According to r2SCAN, an O atom (bonded to 3 In and 1 Ga; 2.41 Å from the defect) at an O vacancy (charge 0; the missing O was bonded to 2 In and 1 Ga; nearest metals In at 1.6 Å, In at 1.8 Å, Ga at 2.8 Å, In at 3.2 Å and In at 3.9 Å) in amorphous In-Ga-Zn oxide (In:Ga:Zn = 4:1:1) (remark: not checked against measurements; a learned potential made the glass; includes a lasting rearrangement of the glass; with the core hole its sign may differ) has an initial-state O 1s binding-energy shift (relative to its element's mean in the defect-free film) of 0.31 eV and an initial-state O 1s binding-energy shift (relative to the same atom without the defect) of 0.37 eV.

At the r²SCAN+rVV10 level, an N dangling bond (backed by three Al) near the interface of Al2O3 on Al0.25Ga0.75N(0001) (1.1 Å into the Al0.25Ga0.75N from interface 2, the N face, (000-1), of Al0.25Ga0.75N against Al2O3, total charge 0, reaction: N• + H2 → N-H + H) (remark: one path at one site in one model; the start was held apart, and is no minimum; the H2 is bound to the site; the released atom ends up bonded, not free; not checked against measurements) shows an energy of the initial state relative to the neutral dangling bond alone and H2 in the gas of 0.39 eV.

At the HSE06 on r²SCAN geometries level, an In atom (with a share of the trapped electrons; neighbours O at 2.16, 2.16, 2.21 and 2.28 Å; nearest metal In at 3.07 Å; 2.03 Å from the defect) at an O vacancy (charge 0; the missing O was bonded to 3 In and 1 Ga; nearest metals In at 1.8 Å, In at 2.0 Å, In at 2.2 Å, Ga at 2.4 Å and Ga at 3.3 Å) in am-InGaZnO₄ (remark: such values missed their lab check, which had only other elements; a learned potential made the glass; the sign means little, as η is near 1) shows a quadrupole coupling C_Q of ¹¹⁵In of 226 MHz and a field-gradient asymmetry η of 0.89.

At the PBEsol level, Mn at the Cu(111)/TiN(111) coincidence interface with Ti-terminated TiN (one solute atom per 0.66 nm², with TiN strained -2.4% and -2.4% to fit a 4:3 surface-cell match at 30° rotation) (remark: the same calculation in r2SCAN missed its lab check; an idealized interface, with no sites tried inside the TiN; the conductor would break within itself first) shows a Rice-Wang change in the work of separation per solute atom (negative if embrittling) (solute on the Cu fracture surface) of 0.08 eV.

At the harmonic transition-state theory on RPBE//rev-vdW-DF2 level, CH₃CNHCH* → CH₃CNCH* + H* on Ir(111) shows a log10 of the forward rate constant in s⁻¹ (200 °C) of -6.9, a log10 of the forward rate constant in s⁻¹ (300 °C) of -3.4, a log10 of the forward rate constant in s⁻¹ (400 °C) of -0.9 and a log10 of the backward rate constant in s⁻¹ (300 °C, per site at unit coverages) of 0.0.

According to B2GP-PLYP-D3(BJ)//ωB97X-D3(BJ), GeH₂⁻ formation by electron attachment to gas-phase GeH₂Br with loss of a neutral bromine atom (remark: not checked against measurements) has a thermochemical threshold energy at 0 K of 1.46 eV.

At the B3LYP-D4/C-PCM level, the transition state in the aqueous oxidation of the Si-Ge bond of SiH2(GeH3)-GeH3 (a cluster model of SiGe) by peracetic acid with HF (3 further explicit waters, etchant at 1 mol/L, its parts already together, one-step oxidation; at this point: Si-O forms, Ge-O forms, Si-Ge breaks, O-O breaks and 2 H transfers) shows a Si-Ge distance (bond to the leaving group) of 2.484 Å, a magnitude of the imaginary frequency of 526 cm-1, a Si-O distance (forming bond) of 1.857 Å and an angle between the forming bond and the bond to the leaving group of 75 degrees.

At the ωB97M-V/C-PCM//B3LYP-D4 with no outer waters and a literature proton hydration energy level, H⁺ release on reaction of aqueous [GeF₃(OH)₂]⁻ with H₂O to form [GeF₃(OH)₃]²⁻ (remark: the same calculation in ωB97M-V/SMD missed its lab check) shows a pKa at 25 °C of 15.2.